DFT results

At the HSE06 hybrid DFT level, v_Ga in wurtzite GaN (P6_3mc, No. 186) (charge -2, spin 1/2, about Cs symmetry, nucleus: Ga with 4 N at 1.92 to 1.96 Å, 1.92 Å from the atom with the most spin, mean of 2 alike) shows a C_Q(⁶⁹Ga) of 14.1 MHz, an asymmetry parameter η of 0.24, a net spin within the atom's Voronoi cell of -0.005 electrons, a s contribution to the site's PAW-sphere spin magnetisation of -0.006 electrons, a local p-channel spin population (PAW-sphere projection) of -0.011 electrons and a d-projected spin magnetization within the atom's PAW sphere of 0.009 electrons.